gas-phase protolysis Pt(MeCp)(CH3)3 + CH3OH → Pt(CH3O)(CH3)3 + MeCpH, MeCpH: 1-methylcyclopentadiene by PBE0-D3(BJ)//ωB97X-D3(BJ) (remark: the same calculation in ωB97M-V missed its lab check on activation energies; the saddle lies below the separated products) -> enthalpy of activation at 298 K (singlet pathway, from separated reactants) 74.5 kJ mol⁻¹
gas-phase oxygen transfer Ir(MeCp) + N2O → IrO(MeCp) + N2 by PW6B95-D3(BJ)//ωB97X-D3(BJ) (remark: the same calculation in ωB97M-V missed its lab check on activation energies; strong spin-orbit coupling is left out) -> ΔH‡ (298 K, triplet path, vs. separated reactants) -122.9 kJ mol⁻¹
gas-phase oxidative addition Pt(CH3)2(cod) + HCl → PtH(CH3)2(cod)Cl, cod: 1,5-cyclooctadiene by r2SCAN-D4//ωB97X-D3(BJ) (remark: the same calculation in ωB97M-V missed its lab check on activation energies) -> enthalpy of activation at 298 K (singlet pathway, from separated reactants) 82.1 kJ mol⁻¹
gas-phase reaction SnMe(NMe2)3 + H2O → SnMe(NMe2)2(OH) + HNMe2 by ωB97M-V//PBE0-D3(BJ) (remark: not checked against measurements; the barrier from the reactants' complex may be much higher) -> single-step enthalpy barrier at 298 K from separated reactants 0.1 kJ mol⁻¹, one-step free-energy barrier at T = 298 K and p = 1 bar, measured from the isolated reactants 48 kJ mol⁻¹, one-step free-energy barrier at T = 500 K and p = 1 bar, measured from the isolated reactants 79 kJ mol⁻¹, one-step free-energy barrier at T = 700 K and p = 1 bar, measured from the isolated reactants 110 kJ mol⁻¹
gas-phase reaction InCl2(NEt2) → InCl2(NHEt) + C2H4 by PBE0-D3(BJ) (remark: not checked against measurements) -> single-step barrier height in enthalpy at 298 K 252.6 kJ mol⁻¹, entropy change from reactants to transition state at 298 K and 1 bar, one step 3 J/(mol K)
gas-phase reaction SiMe4 + NH3 → SiMe3(NH2) + CH4 by r2SCAN-D4//PBE0-D3(BJ) (remark: not checked against measurements; the barrier from the reactants' complex may be much higher) -> single-step enthalpy barrier at 298 K from separated reactants 207.3 kJ mol⁻¹
the gas-phase reaction InH3 + H2O → InH2(OH) + H2 by PBE0-D3(BJ) (remark: not checked against measurements; the barrier from the reactants' complex may be much higher) -> single-step enthalpy barrier at 298 K from separated reactants 42.2 kJ mol⁻¹, ΔS‡ (298 K, 1 bar), one step, relative to separated reactants -126 J/(mol K)
gas-phase conversion of ZrCl4 to Zr(SiCl3)Cl3 via silylation by SiHCl3 with release of HCl by ωB97M-V//ωB97X-D3(BJ) (remark: not checked against measurements) -> enthalpy of activation at 298 K (singlet pathway, from separated reactants) 195.3 kJ mol⁻¹
gas-phase reaction Mo(NEt2)5 → Mo(NHEt)(NEt2)4 + C2H4 by r2SCAN-D4//PBE0-D3(BJ) (remark: not checked against measurements) -> single-step barrier height in enthalpy at 298 K 251.9 kJ mol⁻¹
gas-phase reaction Fe(iPr-amd)2 + NH3 → Fe(NH2)(iPr-amd) + HiPr-amd, iPr-amd: N,N'-diisopropylacetamidinato by r2SCAN-D4//PBE0-D3(BJ) (remark: not checked against measurements; the saddle lies below the separated products; the reactants first form a complex; the barrier from the reactants' complex may be much higher) -> single-step enthalpy barrier at 298 K from separated reactants -24.5 kJ mol⁻¹
formation of ReF5 and HF from ReF6 and a free H atom via gas-phase abstraction by ωB97M-V//ωB97X-D3(BJ) (remark: this method missed its lab check on activation energies; strong spin-orbit coupling is left out) -> ΔH‡ (298 K, triplet path, vs. separated reactants) 25.9 kJ mol⁻¹
gas-phase protolysis Ru(C2H5)Cp(CO)2 + HN(CH3)2 → Ru(N(CH3)2)Cp(CO)2 + C2H6 by r2SCAN-D4//ωB97X-D3(BJ) (remark: the same calculation in ωB97M-V missed its lab check on activation energies) -> enthalpy of activation at 298 K (singlet pathway, from separated reactants) 193.1 kJ mol⁻¹
gas-phase abstraction pathway from Cu(dmap)2 + H to Cu(CH3N(CH3)CHCH(CH3)O)(dmap) + H2, dmap: 1-dimethylamino-2-propoxide by PW6B95-D3(BJ)//ωB97X-D3(BJ) (remark: the same calculation in ωB97M-V missed its lab check on activation energies) -> enthalpy of activation at 298 K (singlet pathway, from separated reactants) 5.2 kJ mol⁻¹
gas-phase reaction cyclo[C(CH(CH3)2)CH2CH2C(CH3)CHCH] → cyclo[C(C(CH3)2)CH2CHC(CH3)CHCH] + H2 by RPBE//PBE0-D3(BJ) (remark: the same calculation in ωB97M-V missed its lab check on main-group barriers) -> activation enthalpy of an individual reaction step at 298 K 400.8 kJ mol⁻¹
formation of Nb(CH3)3Cl and HCl from Nb(CH3)3Cl2 and a free H atom via gas-phase abstraction by r2SCAN-D4//ωB97X-D3(BJ) (remark: the same calculation in ωB97M-V missed its lab check on activation energies) -> enthalpy of activation at 298 K (doublet pathway, from separated reactants) -0.9 kJ mol⁻¹
gas-phase reaction Si(CH3)2(N(CH3)2)2 + cyclo[OSiH2OSiH2OSiH2] → Si(CH3)2(N(CH3)2)(OSiH2OSiH2OSiH2N(CH3)2), second reactant: a molecular model of a siloxane ring of three Si; surface modeled: silica by PW6B95-D3(BJ)//ωB97X-D3(BJ) (remark: not checked against measurements) -> enthalpy of activation at 298 K (singlet pathway, from separated reactants) 44.1 kJ mol⁻¹
gas-phase reaction Al(CH3)3 → Al(CH2)(CH3) + CH4 by RPBE//PBE0-D3(BJ) (remark: the same calculation in ωB97M-V missed its lab check on main-group barriers) -> activation enthalpy of an individual reaction step at 298 K 290.8 kJ mol⁻¹
the gas-phase reaction AlMe3 + NH3 → AlMe2(NH2) + CH4 by ωB97M(2)//PBE0-D3(BJ) (remark: not checked against measurements; the barrier from the reactants' complex may be much higher) -> single-step enthalpy barrier at 298 K from separated reactants 21.1 kJ mol⁻¹
gas-phase reaction WO2(OiPr)2 → WO2H(OiPr) + Me2CO by ωB97M(2)//PBE0-D3(BJ) (remark: not checked against measurements) -> single-step barrier height in enthalpy at 298 K 172.2 kJ mol⁻¹
gas-phase conversion of Al(CH3)3 to Al(SiH3)(CH3)2 via silylation by Si2H6 with release of SiH3CH3 by PBE0-D3(BJ)//ωB97X-D3(BJ) (remark: not checked against measurements) -> enthalpy of activation at 298 K (singlet pathway, from separated reactants) 106.2 kJ mol⁻¹
gas-phase reaction Ta(NtBu)(OiPr)3 → Ta(NtBu)H(OiPr)2 + Me2CO by ωB97M(2)//PBE0-D3(BJ) (remark: not checked against measurements; the saddle lies below the separated products) -> single-step barrier height in enthalpy at 298 K 186.5 kJ mol⁻¹
gas-phase protolysis Rh(C2H4)2Cp + N2H4 → Rh(NH2NH)(C2H4)2 + CpH by ωB97M-V//ωB97X-D3(BJ) (remark: this method missed its lab check on activation energies) -> enthalpy of activation at 298 K (singlet pathway, from separated reactants) 141.9 kJ mol⁻¹
the gas-phase reaction SiHCl3 → SiCl2 + HCl by optB88-vdW//PBE0-D3(BJ) (remark: the same calculation in ωB97M-V missed its lab check on main-group barriers) -> activation enthalpy of an individual reaction step at 298 K 244.0 kJ mol⁻¹
gas-phase reaction SiPh(OMe)3 → SiHPh(OMe)2 + HCHO by ωB97M-V//PBE0-D3(BJ) (remark: not checked against measurements) -> single-step barrier height in enthalpy at 298 K 307.1 kJ mol⁻¹, single-step Gibbs free energy barrier at 298 K and 1 bar 313 kJ mol⁻¹, single-step Gibbs free energy barrier at 500 K and 1 bar 315 kJ mol⁻¹, single-step Gibbs free energy barrier at 700 K and 1 bar 317 kJ mol⁻¹
gas-phase conversion of SnCl4 to Sn(SiH3)Cl3 via silylation by SiH4 with release of HCl by ωB97M-V//ωB97X-D3(BJ) (remark: not checked against measurements) -> enthalpy of activation at 298 K (singlet pathway, from separated reactants) 205.1 kJ mol⁻¹
gas-phase reaction Sb(NHMe)3 → SbH(NHMe)2 + HN=CH2 by ωB97M-V//PBE0-D3(BJ) (remark: not checked against measurements) -> single-step barrier height in enthalpy at 298 K 207.1 kJ mol⁻¹, single-step Gibbs free energy barrier at 298 K and 1 bar 209 kJ mol⁻¹, single-step Gibbs free energy barrier at 500 K and 1 bar 210 kJ mol⁻¹, single-step Gibbs free energy barrier at 700 K and 1 bar 211 kJ mol⁻¹
the gas-phase reaction ZnH(OiPr) → ZnH(OH) + propene by PBE0-D3(BJ) (remark: not checked against measurements) -> single-step barrier height in enthalpy at 298 K 248.0 kJ mol⁻¹, entropy change from reactants to transition state at 298 K and 1 bar, one step 11 J/(mol K)
addition reaction MoO2F2 + CH3OH → MoO(CH3O)(OH)F2 in the gas phase by r2SCAN-D4//ωB97X-D3(BJ) (remark: not checked against measurements) -> enthalpy of activation at 298 K (singlet pathway, from separated reactants) 23.0 kJ mol⁻¹
gas-phase formation of NbH(CH3)3Cl and SiH3SiH2Cl from Nb(CH3)3Cl2 and Si2H6 via ligand exchange by PBE0-D3(BJ)//ωB97X-D3(BJ) (remark: not checked against measurements) -> enthalpy of activation at 298 K (singlet pathway, from separated reactants) 86.6 kJ mol⁻¹
gas-phase reaction Ti(NEt2)4 + NH3 → Ti(NH2)(NEt2)3 + HNEt2 by r2SCAN-D4//PBE0-D3(BJ) (remark: not checked against measurements; the barrier from the reactants' complex may be much higher) -> single-step enthalpy barrier at 298 K from separated reactants 52.4 kJ mol⁻¹
gas-phase reaction Si(nPr)(OMe)3 → SiH(nPr)(OMe)2 + HCHO by CCSD(T)//PBE0-D3(BJ) (remark: not checked against measurements) -> single-step barrier height in enthalpy at 298 K 308.7 kJ mol⁻¹
gas-phase reaction AlH(CH3)Cl → Al(CH2)Cl + H2 by rev-vdW-DF2//PBE0-D3(BJ) (remark: the same calculation in ωB97M-V missed its lab check on main-group barriers) -> activation enthalpy of an individual reaction step at 298 K 276.4 kJ mol⁻¹